{"formula": "AgBS2", "sg": "C2/c", "case": "-1% biaxial strain in the (001) plane", "xc": "rVV10", "remark": "without LO-TO splitting", "highest Γ-point phonon frequency [cm-1]": 774}
{"formula": "CuScCaTe3", "sg": "Cmcm", "xc": "DFT-PBEsol", "arithmetic mean of the Voigt and Reuss shear moduli [GPa]": 15.39, "Young's modulus (Voigt–Reuss–Hill average) [GPa]": 41.71, "polycrystalline Poisson's ratio ν (Hill average)": 0.355, "longitudinal acoustic velocity (polycrystalline average) [km s⁻¹]": 3.442, "polycrystalline transverse sound velocity [km s⁻¹]": 1.632, "θD from elastic constants [K]": 185.9}
{"formula": "WMoRu4Ag2", "sg": "Amm2", "xc": "DFT-r2SCAN", "cell volume per atom [Å³/atom]": 14.8}
{"formula": "ordered GaTe0.5S0.5", "sg": "P6_3mc", "case": "+2.4% biaxial strain in the (0001) plane", "xc": "rVV10", "min. optical phonon freq. at Γ (imag. as negative) [cm-1]": 17.11}
{"formula": "Cu2PbSrAs2", "sg": "P-3m1", "xc": "DFT-r2SCAN", "min. optical phonon freq. at Γ (imag. as negative) [cm-1]": 45.21}
{"formula": "In4RbI5", "sg": "I4/m", "case": "+2.25% biaxial strain in the (001) plane", "xc": "DFT-r2SCAN", "strain-induced change in total energy [meV atom⁻¹]": 4.714, "average of the two in-plane principal stresses (tension taken as positive) [GPa]": 0.699}
{"formula": "Na2InAlSe4", "sg": "I-4", "case": "on the lattice of Ag2InAlSe4", "xc": "PET-OMAD-S+D3(BJ) (machine-learned potential)", "remark": "without LO-TO splitting", "highest Γ-point phonon frequency [cm-1]": 391}
{"formula": "ZnCd2SeTe2", "sg": "I-4m2", "case": "+1.2% shear strain between [001] and [100]", "xc": "DFT-PBEsol", "strain-induced change in total energy [meV atom⁻¹]": 0.318, "shearing stress [GPa]": 0.283}
{"formula": "MoTiSTe3", "sg": "Cm", "xc": "SCAN+rVV10", "remark": "doubtful: the gap is so narrow that the bands may be crossed or inverted", "calculated energy band gap [eV]": 0.02}
{"formula": "Be2KBO3F2", "sg": "R32", "case": "-0.75% biaxial strain in the (10-10) plane", "xc": "DFT-PBEsol", "remark": "without LO-TO splitting", "highest Γ-point phonon frequency [cm-1]": 1311}
{"formula": "InNi2", "sg": "Fd-3m", "case": "on the lattice of Cu2In", "xc": "HISS", "calculated energy band gap [eV]": 0.00}
{"formula": "Zr6RuIn2", "sg": "P-62m", "xc": "DFT-HSE06", "remark": "without LO-TO splitting", "highest Γ-point phonon frequency [cm-1]": 202}
{"formula": "PbTaTi2", "sg": "P4/mmm", "xc": "DFT-PBEsol", "mean density of states in a window of roughly ±0.2 eV centred on EF [states/eV per atom]": 0.699, "⟨vF⟩ [10⁵ m/s]": 3.575, "arithmetic mean of the Voigt and Reuss shear moduli [GPa]": 62.55, "Young's modulus (Voigt–Reuss–Hill average) [GPa]": 161.8, "elastic tensor component C11 [GPa]": 194.8, "elastic tensor component C12 [GPa]": 120.0}
{"formula": "Sn8RhRu3", "sg": "P422", "case": "+1% biaxial strain in the (100) plane", "xc": "DFT-r2SCAN", "cell volume per atom [Å³/atom]": 19.9}
{"formula": "Pb2NH", "sg": "P-3m1", "xc": "HISS+SOC", "cell volume per atom [Å³/atom]": 17.2}
{"formula": "LiAgNaSb", "sg": "P6_3mc", "xc": "r2SCAN+D3(BJ)", "cell volume per atom [Å³/atom]": 21.3}
{"formula": "1T-Gd2CCl2", "sg": "P-3m1", "xc": "r2SCAN+D3(BJ)", "ΔEf [eV/atom]": -1.77}
{"formula": "Sn2Pd", "sg": "Fm-3m", "xc": "DFT-HSE06", "remark": "without LO-TO splitting", "highest Γ-point phonon frequency [cm-1]": 138}
{"formula": "Sn4SrSe5", "sg": "Immm", "case": "-2% uniaxial strain along [010]", "xc": "DFT-r2SCAN", "remark": "without LO-TO splitting", "highest Γ-point phonon frequency [cm-1]": 202}
{"formula": "ScCaS2", "sg": "P6_3/mmc", "case": "on the lattice of CaYS2", "xc": "DFT-r2SCAN", "room-temperature resistivity [μΩ·cm]": 46.0}
{"formula": "SnPtScLi", "sg": "F-43m", "xc": "DFT-PBEsol", "elastic tensor component C44 [GPa]": 94.48, "polycrystalline Poisson's ratio ν (Hill average)": 0.270, "longitudinal acoustic velocity (polycrystalline average) [km s⁻¹]": 4.718, "polycrystalline transverse sound velocity [km s⁻¹]": 2.650, "θD from elastic constants [K]": 343.3}
{"formula": "PbSi5C4Ge2", "sg": "P3m1", "xc": "DFT (LDA)", "mean density of states in a window of roughly ±0.4 eV centred on EF [states/eV per atom]": 0.168}
{"formula": "Hg2AsI2", "sg": "P-1", "xc": "r2SCAN+D3(BJ)", "cell volume per atom [Å³/atom]": 33.8}
{"formula": "PbFe6Si", "sg": "P4/mmm", "xc": "SOGGA11", "ΔEf [eV/atom]": 0.03}
{"formula": "ordered AlAs0.25Sb0.75", "sg": "P3m1", "case": "+3% uniaxial strain along [0001]", "xc": "DFT-PBEsol", "remark": "without LO-TO splitting", "highest Γ-point phonon frequency [cm-1]": 339}
{"formula": "SiSn", "sg": "Cm", "case": "at 1.5 GPa", "xc": "DFT-PBEsol", "min. optical phonon freq. at Γ (imag. as negative) [cm-1]": 34.96}
{"formula": "Ag4ScHf3", "sg": "I4mm", "xc": "DFT-r2SCAN", "min. optical phonon freq. at Γ (imag. as negative) [cm-1]": 69.34}
{"formula": "SnZnNb4C2", "sg": "P-6m2", "xc": "SevenNet-0 (machine-learned potential)", "cell volume per atom [Å³/atom]": 15.5}
{"formula": "Ni2LiP2", "sg": "I4/mmm", "case": "+1.5% biaxial strain in the (001) plane", "xc": "DFT-PBEsol", "remark": "without LO-TO splitting", "highest Γ-point phonon frequency [cm-1]": 495}
{"formula": "AgSb3", "sg": "P4/mmm", "xc": "PET-OMat-S (machine-learned potential)", "cell volume per atom [Å³/atom]": 25.4}
{"formula": "Cu2CoSiSe4", "sg": "I-42m", "xc": "BEEF-vdW", "remark": "not the ground state", "mean density of states in a window of roughly ±0.2 eV centred on EF [states/eV per atom]": 0.343, "spin polarization around the Fermi energy [%]": -78.59, "highest spin moment of any atom [μB]": 2.165}
{"formula": "GaLiY", "sg": "P6_3/mmc", "case": "at 4 GPa", "xc": "DFT-HSE06", "calculated energy band gap [eV]": 0.00}